First-principles data

## amorphous form of InGaZnO4, O atom (bonded to 2 In, 1 Ga and 1 Zn; 1.85 Å from the defect) at interstitial H (charge +1; as a hydroxyl; nearest metals Zn at 2.2 Å, In at 2.6 Å, Ga at 2.7 Å, In at 2.8 Å and Ga at 2.9 Å)
HSE06 on r2SCAN geometries results
remark: such values missed their lab check; a learned potential made the glass
electric quadrupole coupling constant C_Q of the O-17 nucleus: -3.94 MHz

## indium zinc oxide (amorphous, 1 In per 5 Zn), O atom (bonded to 4 Zn at 1.92 to 2.02 Å) (the lower in coupling of 2 such), defect-free quenched configuration #2
DFT (r2SCAN) results
remark: such values missed their lab check; a learned potential made the glass
electric quadrupole coupling constant C_Q of the O-17 nucleus: -2.60 MHz
electric-field-gradient (EFG) asymmetry η: 0.70